DFT results

When HfZrBiAs in P-3m1 is calculated with r²SCAN, the plasma frequency is 2.31 eV, the rms Fermi velocity is 4.18 ×10⁵ m/s, the resistivity times mean free path is 43.1 ×10⁻¹⁶ Ω m², the lowest plasma frequency is 2.02 eV, the highest plasma frequency is 2.44 eV and the resistivity times mean free path along best axis is 38.1 ×10⁻¹⁶ Ω m². We ran r²SCAN on orthorhombic YNiSn3 in #57 and found that its plasma frequency is 3.39 eV, its rms Fermi velocity is 4.56 ×10⁵ m/s, its resistivity times mean free path is 21.5 ×10⁻¹⁶ Ω m², its lowest plasma frequency is 2.39 eV, its highest plasma frequency is 3.82 eV and its resistivity times mean free path along best axis is 16.7 ×10⁻¹⁶ Ω m². When tetragonal Sr2MgAu3Sb4 in #115 is calculated with r2SCAN+rVV10, the plasma frequency is 4.11 eV, the rms Fermi velocity is 10.5 ×10⁵ m/s, the resistivity times mean free path is 33.3 ×10⁻¹⁶ Ω m², the lowest plasma frequency is 0.89 eV, the highest plasma frequency is 5.00 eV and the resistivity times mean free path along best axis is 22.8 ×10⁻¹⁶ Ω m². We ran r2SCAN+rVV10 on tetragonal Ba2Sr4As3O2 in #139 and found that its plasma frequency is 1.48 eV, its rms Fermi velocity is 2.24 ×10⁵ m/s, its resistivity times mean free path is 54.4 ×10⁻¹⁶ Ω m², its lowest plasma frequency is 0.41 eV, its highest plasma frequency is 1.79 eV and its resistivity times mean free path along best axis is 37.3 ×10⁻¹⁶ Ω m². We ran r²SCAN on tetragonal Sc2TiMnSi2 in #115 and found that its plasma frequency is 2.48 eV, its rms Fermi velocity is 2.79 ×10⁵ m/s, its resistivity times mean free path is 23.5 ×10⁻¹⁶ Ω m², its lowest plasma frequency is 1.34 eV, its highest plasma frequency is 2.89 eV and its resistivity times mean free path along best axis is 17.5 ×10⁻¹⁶ Ω m². When tetragonal CrNi9Zn2 in #123 is calculated with r²SCAN, the plasma frequency is 3.42 eV, the rms Fermi velocity is 2.70 ×10⁵ m/s, the resistivity times mean free path is 14.5 ×10⁻¹⁶ Ω m², the lowest plasma frequency is 2.57 eV, the highest plasma frequency is 3.77 eV and the resistivity times mean free path along best axis is 11.9 ×10⁻¹⁶ Ω m². We ran r2SCAN+rVV10 on monoclinic NaCuSbTe3 in #11 and found that its plasma frequency is 1.67 eV, its rms Fermi velocity is 2.79 ×10⁵ m/s, its resistivity times mean free path is 54.6 ×10⁻¹⁶ Ω m², its lowest plasma frequency is 1.04 eV, its highest plasma frequency is 2.29 eV and its resistivity times mean free path along best axis is 29.4 ×10⁻¹⁶ Ω m². When La3ZnSn3 in C2/m is calculated with r²SCAN, the plasma frequency is 1.73 eV, the rms Fermi velocity is 2.37 ×10⁵ m/s, the resistivity times mean free path is 42.4 ×10⁻¹⁶ Ω m², the lowest plasma frequency is 1.23 eV, the highest plasma frequency is 2.19 eV and the resistivity times mean free path along best axis is 28.5 ×10⁻¹⁶ Ω m². We ran r²SCAN on orthorhombic Y2Co2SiC in #71 and found that its plasma frequency is 1.46 eV, its rms Fermi velocity is 2.80 ×10⁵ m/s, its resistivity times mean free path is 70.7 ×10⁻¹⁶ Ω m², its lowest plasma frequency is 1.06 eV, its highest plasma frequency is 1.95 eV and its resistivity times mean free path along best axis is 48.8 ×10⁻¹⁶ Ω m². When cubic NbMn4Rh in #216 is calculated with r²SCAN, the plasma frequency is 1.80 eV, the rms Fermi velocity is 1.75 ×10⁵ m/s and the resistivity times mean free path is 30.4 ×10⁻¹⁶ Ω m². We ran r²SCAN on orthorhombic La2YNi2 in #65 and found that its plasma frequency is 3.12 eV, its rms Fermi velocity is 3.77 ×10⁵ m/s, its resistivity times mean free path is 20.4 ×10⁻¹⁶ Ω m², its lowest plasma frequency is 2.22 eV, its highest plasma frequency is 3.64 eV and its resistivity times mean free path along best axis is 15.8 ×10⁻¹⁶ Ω m². We ran r²SCAN on cubic Hf6PtBi in #200 and found that its plasma frequency is 2.31 eV, its rms Fermi velocity is 2.57 ×10⁵ m/s and its resistivity times mean free path is 26.9 ×10⁻¹⁶ Ω m².